Calculated properties

Calculations on Si substituting for As in Nb2AsP (space group Imm2) (1 in 9) with GGA-PBE yield a density of electronic states g(E) within roughly 0.4 eV on either side of the Fermi level of 0.329 states/eV per atom. Calculations on the Vac_{Ti}^0 defect in trigonal CoTiSi (space group P31m, #157) (supercell of 27 atoms) with r²SCAN yield a density of electronic states g(E) within roughly 0.4 eV on either side of the Fermi level of 0.628 states/eV per atom. With RPBE, we obtain for the S_{N} defect (next to 1 Cr and 3 Fe) in trigonal FeCrN2 (space group P3m1, #156) (dopant: S, 25%) a density of electronic states g(E) within roughly 0.4 eV on either side of the Fermi level of 0.665 states/eV per atom, a spin polarisation of the electronic states near the Fermi level of -9.98 %, a total spin moment ms of the cell of 4.228 μB and a highest spin moment of any atom of 1.705 μB. With GGA-PBE, we obtain for tetragonal HfRuSr2O6 (space group I4/m, #87) (remark: doubtful: the average over energy may be far from the value at the Fermi level itself, and can even change the other way) a density of electronic states g(E) within roughly 0.4 eV on either side of the Fermi level of 0.292 states/eV per atom and a spin polarisation of the electronic states near the Fermi level of -71.52 %. Calculations on Lu2IrAgBi2 (space group R3m) with GGA-PBE yield a density of electronic states g(E) within roughly 0.4 eV on either side of the Fermi level of 0.162 states/eV per atom. Calculations on the Si_{N} defect in cubic Ga4P3N (space group P-43m, #215) (1-in-4 replacement) with GGA-PBEsol (remark: doubtful) yield a density of electronic states g(E) within roughly 0.4 eV on either side of the Fermi level of 0.137 states/eV per atom. With r2SCAN+D3(BJ), we obtain for trigonal NbTa3S7Se (space group P3m1, #156) (remark: doubtful) a density of electronic states g(E) within roughly 0.4 eV on either side of the Fermi level of 0.625 states/eV per atom. Calculations on the Vac_{Cd}^0 defect (next to 1 Ag, 1 Au and 6 Li) in rhombohedral Cd4AgAuLi2 (space group R3m, #160) (supercell of 32 atoms) with revPBE yield a density of electronic states g(E) within roughly 0.4 eV on either side of the Fermi level of 0.303 states/eV per atom. Calculations on Zr substituting for Ca in Ca2Pd3Ge (space group R-3m) (25% Zr) with LAK yield a density of electronic states g(E) within roughly 0.4 eV on either side of the Fermi level of 0.485 states/eV per atom. With r²SCAN, we obtain for V substituting for Sn in SnSi2Ge3 (space group P3m1) (1 in 4) a density of electronic states g(E) within roughly 0.4 eV on either side of the Fermi level of 0.156 states/eV per atom, a spin polarisation of the electronic states near the Fermi level of 30.73 %, a total spin moment ms of the cell of 1.588 μB and a highest spin moment of any atom of 1.872 μB. With r2SCAN+SOC, we obtain for a neutral C interstitial in ZrVN2 (space group P-3m1) (under -4.5% of biaxial strain in the (0001) plane (on the ordered crystal's own axes), 36-atom cell) a density of electronic states g(E) within roughly 0.4 eV on either side of the Fermi level of 0.474 states/eV per atom. Calculations on rhombohedral TiZrN2 (space group R-3m, #166) with r²SCAN yield a density of electronic states g(E) within roughly 0.4 eV on either side of the Fermi level of 0.360 states/eV per atom. Calculations on the Ge_{i}^0 defect in trigonal SnGe3 (space group P3m1, #156) (supercell of 36 atoms) with optB86b-vdW yield a density of electronic states g(E) within roughly 0.4 eV on either side of the Fermi level of 0.176 states/eV per atom. Calculations on the Vac_{Sb}^0 defect in rock-salt LaSb (space group Fm-3m, #225) (supercell of 32 atoms) with PBE+D3(BJ) yield a density of electronic states g(E) within roughly 0.4 eV on either side of the Fermi level of 0.330 states/eV per atom. With r²SCAN, we obtain for the Mg_{Ti} defect (site 2 of 2) in rhombohedral Ti3WC4 (space group R-3m, #166) (1-in-12 replacement) a density of electronic states g(E) within roughly 0.4 eV on either side of the Fermi level of 0.234 states/eV per atom. With DFT-LDA, we obtain for the Ta_{V} defect in a sheet of VTeSe (dopant: Ta, 25%) a density of electronic states g(E) within roughly 0.4 eV on either side of the Fermi level of 0.728 states/eV per atom, a spin polarisation of the electronic states near the Fermi level of -6.22 %, a total spin moment ms of the cell of 2.742 μB and a highest spin moment of any atom of 0.692 μB.